Within HSE06 hybrid DFT, a vacant oxygen site next to zirconium-site niobium in m-ZrO2 (charge +2, spin 1/2, on the O site with 3 Zr at a mean 2.09 Å, about C1 symmetry, nucleus: Zr with 7 O at 2.05 to 2.28 Å, 3.4 Å from the atom with the most spin) (remark: hardly checked against measurements for such a metal; the isotropic part is numerically unsure by about 3 MHz; the isotropic part lacks core polarization) is found to have a principal ⁹¹Zr hyperfine value (smallest in size) of -11.5 MHz, a principal ⁹¹Zr hyperfine value (middle in size) of -12.6 MHz and a principal ⁹¹Zr hyperfine value (largest in size) of -14.8 MHz.